We ran DFT-r2SCAN on the (113) surface plane of tetragonal Zr$_6$ZnGa (P4/mmm, no. 123) and found that its surface formation energy is 1.84 J/m².
We ran DFT-r2SCAN on the (010) surface of Zn16Be16Te31Se (Imm2) and found that its surface formation energy is 0.36 J/m².
We ran DFT-r2SCAN on the (21-30) surface of Na6ZnO4 (P63mc) and found that its surface formation energy is 0.60 J/m².
When the (100) surface plane of cubic Na$_{15}$Pb$_4$ (I$\bar{4}$3d, no. 220) is calculated with DFT-r2SCAN, the surface formation energy is 0.36 J/m².